Computed values

## free-standing (001) slab of monoclinic (P21/c) ZrO2 with 6 cation layers, 1×2 cell, bare
r2SCAN+rVV10 results
remark: not checked against measurements
average metal–oxygen bond distance for surface O bonded to 2 cations: 1.98 Å
mean Bader charge of 2-coordinate oxygen at the surface: -1.24 e
average metal–oxygen bond distance for surface O bonded to 3 cations: 2.12 Å
mean Bader charge of 3-coordinate oxygen at the surface: -1.33 e
average metal–oxygen bond distance for surface O bonded to 4 cations: 2.25 Å
mean Bader charge of 4-coordinate oxygen at the surface: -1.39 e

## free-standing (111) slab of polar orthorhombic (Pca21) Hf0.5Zr0.5O2 with 3 cation layers, polar axis c, Hf and Zr in alternate planes, bare
r2SCAN+rVV10 results
remark: not checked against measurements
mean bond length of oxygen with 2 cation neighbours on the positively polarised face: 2.03 Å
mean Bader partial charge on oxygen atoms bridging 2 cations at the face toward which the polarization points: -1.30 e
mean bond length of oxygen with 3 cation neighbours on the positively polarised face: 2.14 Å
mean Bader partial charge on oxygen atoms bridging 3 cations at the face toward which the polarization points: -1.34 e
mean bond length of oxygen with 4 cation neighbours on the positively polarised face: 2.18 Å
mean Bader partial charge on oxygen atoms bridging 4 cations at the face toward which the polarization points: -1.35 e

## unsupported (100) nanosheet comprising 10 cationic layers of t-HfO2 (P42/nmc), indexed on a 3.6 × 3.6 × 5.2 Å cell, bare
r2SCAN+rVV10 results
remark: not checked against measurements; it may have no barrier to the lower form; only metastable
average metal–oxygen bond distance for surface O bonded to 2 cations: 2.05 Å
mean Bader charge of 2-coordinate oxygen at the surface: -1.26 e
average metal–oxygen bond distance for surface O bonded to 3 cations: 2.15 Å
mean Bader charge of 3-coordinate oxygen at the surface: -1.31 e

## unsupported (001) thin film of brookite-phase TiO2 with 6 cation layers, indexed on a 9.2 × 5.4 × 5.1 Å cell, with 5 H2O taken up on each face per 50 Å² cell
r2SCAN+rVV10 results
remark: not checked against measurements; some molecules are loosely bound and turn easily; sensitive to the arrangement of H
average metal–oxygen bond distance for O bonded to 2 cations on the side with the lower vacuum level: 1.84 Å
average QTAIM atomic charge of O coordinated to 2 cations at the surface with the lower vacuum level: -1.09 e
average metal–oxygen bond distance for O bonded to 3 cations on the side with the lower vacuum level: 1.96 Å
average QTAIM atomic charge of O coordinated to 3 cations at the surface with the lower vacuum level: -1.18 e
⟨d(OH–cation)⟩ for OH bound to 1 cation (lower-vacuum-level surface): 1.93 Å
average OH Bader charge on the termination with the lower vacuum level (species bound to 1 cation): -0.62 e

## isolated slab of 5 cation layers cleaved from bulk rutile SnO2 (P42/mnm) along the (001) plane, bare
r2SCAN+rVV10 results
remark: not checked against measurements
average metal–oxygen bond distance for surface O bonded to 2 cations: 2.05 Å
mean Bader charge of 2-coordinate oxygen at the surface: -1.16 e